Computed values

HSE06 gives the (110) facet of CsNbN2 (Fd-3m) (terminated by a half layer of N, with CsNbN beneath, from the bulk band edges) a CBM depth below vacuum of 0.52 eV.
HSE06 predicts that the (100) facet of half-Heusler YNiBi (F-43m) (Ni-terminated, with YBi beneath, from the bulk band edges) has a CBM depth below vacuum of 3.39 eV.
HSE06 gives the (100) surface of CaAl4O7 (C2/c) (ending in O over Al, from the bulk band edges) a CBM depth below vacuum of 1.81 eV.
HSE06 gives the (001) facet of Cu9O2(PO4)4(OH)2 (P-1) (terminated by O (out of CuO), with CuO, P (out of OP), a half layer of O, a half layer of O, O (out of OP), H, Cu, Cu (out of CuO) and O beneath, from the bulk band edges) a CBM depth below vacuum of 4.38 eV.
HSE06 predicts that the (110) facet of MgHgSi2As4 (I-4) (As-terminated, with MgSi beneath, from the bulk band edges) has a CBM depth below vacuum of 3.83 eV.
HSE06 gives the (110) facet of fresnoite-type Ba2TiGe2O8 (P4bm) (terminated by a half layer of O, with Ti2O2 beneath, from the bulk band edges) a CBM depth below vacuum of 3.02 eV.
r²SCAN gives the (10-10) facet of Ca2NI (P6_3/mmc) (terminated by I (out of Ca2I), with 2 Ca (out of Ca2I) and 2 N beneath, from the bulk band edges) a CBM depth below vacuum of 2.79 eV.
HSE06 gives the (101) facet of RbPrTe4 (P4/nbm) (Te-terminated, with Te beneath, from the bulk band edges) (remark: 4f levels left out) a CBM depth below vacuum of 3.56 eV.
HSE06 gives the (001) facet of YCuHfS4 (Imma) (Cu-terminated, with 2 S beneath, from the bulk band edges) a CBM depth below vacuum of 4.70 eV.
r²SCAN predicts that the (11-1) facet of CaMg(AsO4)F (C2/c) (F-terminated, with Mg beneath, from the bulk band edges) has a CBM depth below vacuum of 2.22 eV.
HSE06 predicts that the (001) surface of Sr2InOsO6 (P21/c) (ending in O over 2 Sr, from the bulk band edges) has a CBM depth below vacuum of 1.23 eV.
r²SCAN predicts that the (110) facet of LaOS (Cmce) (La-terminated, with S beneath, from the bulk band edges) has a CBM depth below vacuum of 1.54 eV.